First-principles data

We ran HSE06@PBE on Cd6S5Se (P3m1) and found that its calculated bandgap is 1.61 eV.